## KZnAs(11-24) surface in P63/mmc, hexagonal
r2SCAN+rVV10 results
E_surf: 0.59 J/m2

## InGaSeS2 in Cc, monoclinic
HSE06 results
computed E_gap: 2.33 eV

## PbW2O8 in P2/c, monoclinic
HSE06 results
computed E_gap: 2.99 eV

## K3I2Br in P-3m1, trigonal
r2SCAN, averaged at 300 K, over all directions results
avg. m_h*: 2.80 m_e

## InGa3O6 in P-1, triclinic
r2SCAN+rVV10 results
volume: 11.3 Å^3/atom

## BaAl2Sb2O7 in R32, rhombohedral
r2SCAN+rVV10 results
heat of formation: -2.58 eV atom⁻¹

## Cu2HgO2 in P43212, tetragonal
r2SCAN results
mass density: 8.71 g/cm^3
energy above the lowest-energy combination of other phases: 169 meV/atom
cohesive energy (E_coh): 3.23 eV atom⁻¹

## MnNiSi in Pnma, orthorhombic
r2SCAN, from the optical spectrum results
plasma frequency ω_p of the free electrons: 2.99 eV

## Zr3Al3C5 in P63/mmc, hexagonal
r2SCAN, from the optical spectrum results
plasma frequency ω_p of the free electrons: 3.45 eV

## TiTeSe in P3m1, trigonal
r2SCAN+D4 results
magnetic moment per atom: 0.00 Bohr magnetons per atom

## BiCuTe2 in Pnma, orthorhombic, temperature: 600, carriers: electrons, doping: 19
r2SCAN results
μ_e (AMSET, 600 K, second-best axis): 18 cm²/Vs
polar optical phonon (POP) fraction of intrinsic electron scattering at 600 K: 88 %
intrinsic electron–polar-phonon scattering rate at 600 K: 109.1 per ps
electron mobility at n = 10¹⁹ cm⁻³ and 600 K (AMSET): 20 cm²/Vs
σ (AMSET, n_e = 10¹⁹ cm⁻³, T = 600 K): 158 S/cm
n-type PF_max at 600 K (AMSET, best axis): 53.4 μW/(cm K²)

## ErHPo in P-6m2, (11-22) surface
r2SCAN results
E_surf: 0.70 J/m2

## Zr5N6 in C2/m, monoclinic
PBEsol results
magnetic moment per atom: 0.00 Bohr magnetons per atom

## L12 Pd3Sn
r2SCAN, with independent particles results
extinction coefficient k of the film at 193 nm: 1.64
film refractive index at 193 nm: 1.50

## SrLu2S4 in Pnma, orthorhombic
r2SCAN+rVV10 results
electron density-of-states effective mass: 0.54 m_e
DOS effective mass m_d* for holes: 1.30 m_e
smallest splitting between the lowest and next conduction bands near the conduction band minimum: 0.35 eV
m*_e along the lightest axis: 0.27 m_e
electron effective mass in the heaviest direction: 0.99 m_e
absolute CBM offset between spin channels: 0.00 eV

## Mg2TaN3 in Cmc21, temperature: 300
Boltzmann equation in PET-OMAD, on a structure that the potential relaxed and DFT didn't results
off-diagonal share of the lattice thermal conductivity at 300 K in an MLIP-based BTE calculation: 0.51 %
fractional four-phonon scattering rate Γ_4/Γ_tot of heat-carrying phonons at 300 K from the Boltzmann transport equation (BTE) using an ML interatomic potential: 2.7 %
thermal-conductivity-weighted median phonon mean free path at 300 K from the BTE with a machine-learning interatomic potential: 150.0 nm
300 K lattice thermal conductivity (LTC) along a from the Peierls–Boltzmann equation using a machine-learned potential: 26.63 W m-1 K-1
lattice contribution to the thermal conductivity along b at 300 K (Boltzmann transport, ML interatomic potential): 27.06 W m-1 K-1
lattice thermal conductivity κ_L in the c direction at 300 K from the phonon BTE with a machine learning interatomic potential: 32.28 W m-1 K-1